Sc10CoRu (space group P-1); MACE-MPA-0 (machine-learned potential); formation energy from the elements -0.15 eV atom⁻¹
trigonal Nb3Cr8Zn (space group P3m1, No. 156); PBEsol; formation energy from the elements 0.05 eV atom⁻¹
monoclinic SrMnNiGe2 (space group C2, No. 5); PBEsol; formation energy from the elements -0.40 eV atom⁻¹
monoclinic ScNbCoSi2 (space group C2/m, No. 12); N12; formation energy from the elements -0.99 eV atom⁻¹
monoclinic IrSnTe (space group P2_1/c, No. 14); LDA (remark: doubtful: it includes the strain energy of another functional's geometry); formation energy from the elements -0.37 eV atom⁻¹
Hf4IrRhCo2 (space group Amm2); r2SCAN; formation energy from the elements -0.63 eV atom⁻¹
monoclinic C4HP5 (space group P2_1/c, No. 14); optPBE-vdW (remark: doubtful: it includes the strain energy of another functional's geometry); formation energy from the elements 0.53 eV atom⁻¹
Ti3RuCoCu (space group I4/mmm), I4/mmm order with 80% unlike pairs; MACE-MPA-0 (machine-learned potential); formation energy from the elements -0.39 eV atom⁻¹